First-principles data

- amorphous Ta2O5 with 4.7×10¹⁴ OH/cm², reaction Ru(tmm)(CO)3 → Ru(tmm)(CO)2* + CO (Ru(tmm)(CO)3 = tricarbonyl(trimethylenemethane)ruthenium), 1.27 nm² cell: ωB97M-V//r2SCAN+rVV10 (remark: r2SCAN+rVV10 missed its lab check on barriers; one patch of a glass that a learned potential made; the slab has a lower form) reaction barrier from the adsorbed state 1.68 eV, transition-state energy relative to the separated reactants 0.64 eV
- Si(110), with one H on each top Si atom, reaction Si-H* + SiHCl3 → Si-SiHCl2* + HCl, 1.25 nm² cell: optB88-vdW//r2SCAN+rVV10 (remark: r2SCAN+rVV10 missed its lab check on barriers) reaction barrier from the adsorbed state 2.46 eV, transition-state energy relative to the separated reactants 2.04 eV
- NH2/NH-terminated amorphous Si3N4 (4.3 NH2/nm², 4.3 NH/nm²), reaction N-H* + Ru(EtCp)(dmpd) → N-Ru(EtCp)* + Hdmpd (Ru(EtCp)(dmpd) = (2,4-dimethylpentadienyl)(ethylcyclopentadienyl)ruthenium) at a full inhibitor layer of butanal (bound by butanal → C4H8O*; 0.9 per nm²), 1.16 nm² cell: r2SCAN+rVV10 (remark: not checked against measurements; crowded by its periodic images; from a constrained structure, not a true saddle; its edge-sharing tetrahedra may be unusually reactive; one patch of a glass that a learned potential made; the slab has a lower form) reaction barrier from the adsorbed state 1.56 eV
- dried a-SiO2 with strained, exposed Si sites and 1.4 free OH/nm², reaction BCl3 → BCl2* + Cl*, 1.45 nm² cell: r2SCAN+rVV10 (remark: this method missed its lab check on barriers; one patch of a glass that a learned potential made; the slab has a lower form) reaction barrier from the adsorbed state 0.33 eV, transition-state energy relative to the separated reactants -0.27 eV
- AlN(0001) with 0.75 ML NH2 + 0.25 ML NH3 on the surface Al atoms, reaction N-H* + SiMe2(NMe2)2 → N-SiMe2(NMe2)* + HNMe2 (SiMe2(NMe2)2 = bis(dimethylamino)dimethylsilane), 1.00 nm² cell: ωB97M-V//r2SCAN+rVV10 (remark: r2SCAN+rVV10 missed its lab check on barriers; the polar slab has an unscreened field) reaction barrier from the adsorbed state 2.54 eV, transition-state energy relative to the separated reactants 1.86 eV
- adsorbate-free Si(001)-(2×1), reaction SiHCl3(g) → SiCl3* + H* (dissociative adsorption) at neighbouring atoms of two dimers in one row (bare Ge and bare Ge), 2.36 nm² cell: RPBE//r2SCAN+rVV10 (remark: r2SCAN+rVV10 missed its lab check on barriers; a state with two lone dangling bonds may have a lower, spin-polarized form) energy barrier measured from the adsorbed state 0.43 eV, transition-state energy relative to the separated reactants 0.77 eV, barrier for the reverse reaction 1.32 eV, overall energy barrier (largest rise from any state to a later one) 0.77 eV
- dimerized Ge(100)-(2×1) with one terminal Ge-F bond per dimer atom, etch step (*Ge)2GeF2 + HF(g) → (*Ge)GeF3 + *GeH (HF breaking the Ge-Ge back bond; once the site has reacted with 1 F2), 1.28 nm² cell: HSE06-D3(BJ)//r2SCAN+rVV10 with a ωB97M-V cluster correction (remark: r2SCAN+rVV10 missed its lab check on barriers) activation energy Ea with respect to the adsorbed reactant state 1.83 eV, transition-state energy relative to the separated reactants 1.34 eV, reverse activation barrier 1.35 eV
- clean Pt(111), reaction C5H14NSi* + H2O → SiMe3(NMe2) + OH* at a full inhibitor layer of (dimethylamino)trimethylsilane (bound by SiMe3(NMe2) → SiC5H14N* + ½ H2; 1.8 per nm²), 1.67 nm² cell: optB88-vdW//r2SCAN+rVV10 (remark: r2SCAN+rVV10 missed its lab check on layers' densities and losses) reaction barrier from the adsorbed state 1.54 eV, transition-state energy relative to the separated reactants 1.18 eV, energy of the adsorbed products relative to the separated reactants 0.44 eV, E(separated products) − E(separated reactants) 1.56 eV, gaseous product desorption energy 1.12 eV